Calculated properties

With GGA-PBEsol, we obtain for an adsorbed Pt monomer on the p(2×2) buckled-dimer phase of clean Ge(100) (surface reaction allowed) (remark: the same calculation in r2SCAN+rVV10 missed its lab check; an atom lies within the surface; it reacts with the surface, and a lower structure may well be missing; the program warned about an electronic state) a binding energy against the free atom (positive if bound) of 5.79 eV.
With HSE06+D3(BJ)//r2SCAN+rVV10, we obtain for a single Mo adatom on Si(100)-(2×1), with one OH and one H on each dimer, and every OH on the same side of the row (including any reaction with the surface) (remark: the same calculation in r2SCAN+rVV10 missed its lab check; an atom lies within the surface; it reacts with the surface, and a lower structure may well be missing) a binding energy against the free atom (positive if bound) of 2.81 eV.
Calculations on a single In adatom on bare α-Al2O3(0001) (unreacted with the surface) with HSE06+D3(BJ)//r2SCAN+rVV10 (remark: the same calculation in r2SCAN+rVV10 missed its lab check) yield a binding energy against the free atom (positive if bound) of 1.74 eV.
With r2SCAN+rVV10, we obtain for a lone Ag ad-atom on Ir(111) (without surface reaction) (remark: this method missed its lab check) a binding energy against the free atom (positive if bound) of 2.96 eV.
Calculations on a lone Ru adatom on Mo(110) with 0.5 ML of O preadsorbed at threefold hollows in a (2×1) pattern (surface reaction allowed) with r2SCAN+rVV10 (remark: this method missed its lab check; it reacts with the surface, and a lower structure may well be missing) yield a binding energy against the free atom (positive if bound) of 4.69 eV.
Calculations on Pd/θ-TaN(0001) (single adatom, clean Ta-terminated surface) (without surface reaction) with r2SCAN+rVV10 (remark: this method missed its lab check; the program warned about an electronic state; the slab's magnetism may be an artefact) yield a binding energy against the free atom (positive if bound) of 5.38 eV.
With rev-vdW-DF2, we obtain for a single W adatom on a free monolayer of MoS2, with one top S in 16 missing (without surface reaction) (remark: the same calculation in r2SCAN+rVV10 missed its lab check) a binding energy against the free atom (positive if bound) of 5.15 eV.
Calculations on a single titanium adatom on the bare NiSi(010) surface indexed in the Pnma setting with b as the smallest lattice parameter (surface reaction allowed) with RPBE (remark: the same calculation in r2SCAN+rVV10 missed its lab check; may include a change of the surface itself; it reacts with the surface, and a lower structure may well be missing; the thin slab distorts; the surface is metastable, as it has a lower form) yield a binding energy against the free atom (positive if bound) of 5.32 eV.
Calculations on one iridium atom adsorbed on a graphene sheet (without surface reaction) with GGA-PBEsol (remark: the same calculation in r2SCAN+rVV10 missed its lab check) yield a binding energy against the free atom (positive if bound) of 1.82 eV.
Calculations on a single Co adatom on TiN(111), with a full layer of O in the places of the next N (unreacted with the surface) with r2SCAN+rVV10 (remark: this method missed its lab check; an idealized termination) yield a binding energy against the free atom (positive if bound) of 2.86 eV.
With r2SCAN+rVV10, we obtain for a single Co adatom on Ta(110) (unreacted with the surface) (remark: this method missed its lab check) a binding energy against the free atom (positive if bound) of 4.65 eV.
With RPBE, we obtain for a single Mo adatom on Ru(0001), with a full layer of H in fcc hollows (including any reaction with the surface) (remark: the same calculation in r2SCAN+rVV10 missed its lab check; it reacts with the surface, and a lower structure may well be missing) a binding energy against the free atom (positive if bound) of 3.22 eV.
With HSE06+D3(BJ)//r2SCAN+rVV10, we obtain for a single Mo adatom on α-cristobalite SiO2(101) with 4.9 Si-CH3 per nm² (without surface reaction) (remark: the same calculation in r2SCAN+rVV10 missed its lab check; rests on an intact structure that is metastable against reacting with the surface) a binding energy against the free atom (positive if bound) of 0.38 eV.
Calculations on a lone Bi ad-atom on Ti(0001) (without surface reaction) with RPBE (remark: the same calculation in r2SCAN+rVV10 missed its lab check; the slab's magnetism may be an artefact) yield a binding energy against the free atom (positive if bound) of 3.60 eV.
With r2SCAN+rVV10, we obtain for a single Cu adatom on bare rutile TiO2(110) (without surface reaction) (remark: this method missed its lab check; depends on the slab's thickness) a binding energy against the free atom (positive if bound) of 2.10 eV.
With GGA-PBEsol, we obtain for an isolated Sn adatom on clean β-Mo$_{2}$N(001) (without surface reaction) (remark: the same calculation in r2SCAN+rVV10 missed its lab check; the program warned about an electronic state) a binding energy against the free atom (positive if bound) of 4.62 eV.
Calculations on a lone Ni ad-atom on Cu(111) (without surface reaction) with RPBE (remark: the same calculation in r2SCAN+rVV10 missed its lab check) yield a binding energy against the free atom (positive if bound) of 2.58 eV.
With HSE06+D3(BJ)//r2SCAN+rVV10, we obtain for Sn/AlN(10-10) (single adatom, bare surface) (without surface reaction) (remark: the same calculation in r2SCAN+rVV10 missed its lab check) a binding energy against the free atom (positive if bound) of 2.92 eV.
Calculations on one Sn adatom on a bare (001)-oriented surface of the tetragonal W$_{2}$N polymorph with the β-Mo$_{2}$N crystal structure (without surface reaction) with GGA-PBEsol (remark: the same calculation in r2SCAN+rVV10 missed its lab check; the program warned about an electronic state; the surface is metastable, as it has a lower form) yield a binding energy against the free atom (positive if bound) of 4.97 eV.
Calculations on a single Au adatom on monolayer WS2 (unreacted with the surface) with HSE06+D3(BJ)//r2SCAN+rVV10 (remark: the same calculation in r2SCAN+rVV10 missed its lab check) yield a binding energy against the free atom (positive if bound) of 0.89 eV.
With rev-vdW-DF2, we obtain for a single W adatom on Si0.5Ge0.5(100)-(2×1), with one H on each dimer atom (surface reaction allowed) (remark: the same calculation in r2SCAN+rVV10 missed its lab check; it reacts with the surface, and a lower structure may well be missing) a binding energy against the free atom (positive if bound) of 4.97 eV.
Calculations on a single Mo adatom on W(110) (unreacted with the surface) with r2SCAN+rVV10 (remark: this method missed its lab check) yield a binding energy against the free atom (positive if bound) of 5.24 eV.
With RPBE, we obtain for Ir/IrO$_{2}$(110) (single adatom, bare surface) (without surface reaction) (remark: the same calculation in r2SCAN+rVV10 missed its lab check; may include a change of the surface itself; the thin slab distorts) a binding energy against the free atom (positive if bound) of 3.45 eV.
Calculations on a single Ru adatom on monolayer 1T-SnS2 (unreacted with the surface) with GGA-PBEsol (remark: the same calculation in r2SCAN+rVV10 missed its lab check) yield a binding energy against the free atom (positive if bound) of 6.16 eV.
With GGA-PBEsol, we obtain for a single Rh adatom on monolayer h-BN (unreacted with the surface) (remark: the same calculation in r2SCAN+rVV10 missed its lab check) a binding energy against the free atom (positive if bound) of 1.70 eV.
With GGA-PBEsol, we obtain for Rh/TaC(100) (single adatom, bare surface) (without surface reaction) (remark: the same calculation in r2SCAN+rVV10 missed its lab check) a binding energy against the free atom (positive if bound) of 5.60 eV.
With rev-vdW-DF2, we obtain for a single Ir adatom on bare wurtzite ZnO(10-10) (without surface reaction) (remark: the same calculation in r2SCAN+rVV10 missed its lab check; rests on an intact structure that is metastable against reacting with the surface) a binding energy against the free atom (positive if bound) of 2.87 eV.
Calculations on a single Ni adatom on monolayer WSe$_{2}$ (without surface reaction) with r2SCAN+rVV10 (remark: this method missed its lab check) yield a binding energy against the free atom (positive if bound) of 2.59 eV.
Calculations on a single W adatom on 4H-SiC(0001), with one H on each top Si atom (surface reaction allowed) with r2SCAN+rVV10 (remark: this method missed its lab check; it reacts with the surface, and a lower structure may well be missing) yield a binding energy against the free atom (positive if bound) of 2.82 eV.
Calculations on an adsorbed Co monomer on ML 1T-HfS$_{2}$ (without surface reaction) with rev-vdW-DF2 (remark: the same calculation in r2SCAN+rVV10 missed its lab check) yield a binding energy against the free atom (positive if bound) of 3.99 eV.
Calculations on an adsorbed Al monomer on ML 1T-PtSe$_{2}$ (without surface reaction) with HSE06+D3(BJ)//r2SCAN+rVV10 (remark: the same calculation in r2SCAN+rVV10 missed its lab check) yield a binding energy against the free atom (positive if bound) of 1.95 eV.
Calculations on a single Mo adatom on bare CoSi2(111), ending in a Si-Co-Si trilayer (without surface reaction) with RPBE (remark: the same calculation in r2SCAN+rVV10 missed its lab check) yield a binding energy against the free atom (positive if bound) of 5.49 eV.